Computed values

crystal & space group & case & method & remark & ρ(300 K) [μΩ-cm] \\
\hline
Nb2WVC4 & P3m1 & - & DFT (PBEsol) & - & 56.4 \\
TaNbGe & Fmmm & - & DFT (r2SCAN) & - & 66.1 \\
ZrRu$_{6}$P$_{4}$ & P$\bar{6}$m2 & - & DFT (PBEsol) & - & 53.2 \\
MgNi$_{2}$B$_{2}$ & I4/mmm & - & DFT (PBEsol) & - & 14.4 \\
eta-Hf$_{3}$N$_{2}$ & - & - & DFT (r2SCAN) & - & 29.0 \\
BaSrZn & P4/mmm & - & DFT (PBEsol) & - & 40.3 \\
ZnZr3Ti2 & P4/mmm & - & DFT (PBEsol) & doubtful & 101.7 \\
Mg$_{6}$Ag$_{2}$Pd & P$\bar{3}$m1 & using the Mg$_{6}$Rh$_{2}$Pd cell parameters & DFT (r2SCAN) & - & 3.9 \\